Simulation summary

| compound | symmetry | method | computed E_g^dir (with SOC) [eV] |
|---|---|---|---|
| BiLi2S3 | P-1 | r²SCAN | 1.47 |
| KBiF6 (potassium hexafluorobismuthate(V)) | P4_2/mcm | r²SCAN | 3.92 |
| AuO4Se | P-1 | r²SCAN+rVV10 | 0.37 |
| CdO3Pb | R-3 | r²SCAN | 0.29 |
| Cs2Sb2Se5 | P-1 | r²SCAN+rVV10 | 1.03 |
| Cl6LiSbSn | P312 | r²SCAN+rVV10 | 2.52 |
| Na4ThMo4O16 | I41/a | r²SCAN | 4.33 |
| Br5RaY | C2/c | r²SCAN+rVV10 | 3.53 |
| Cs2TeBr4Cl2 | I4/mmm | r²SCAN+rVV10 | 2.43 |
| TlBO2 | P41 | r²SCAN | 3.05 |
| C3H6BiN9O | P2_1/c | r²SCAN+rVV10 | 2.53 |
| O2Sc2Te | I4/mmm | r²SCAN | 1.90 |